Q: What does rev-vdW-DF2 give for H2S adsorbed on bare ZrN(100) (coverage 0.73 per nm², intact) (remark: the program warned about an electronic state; at best metastable, as a reacted form is lower in r2SCAN+rVV10)?
A: The shortest bond from adsorbate S to surface Zr is 2.83 Å.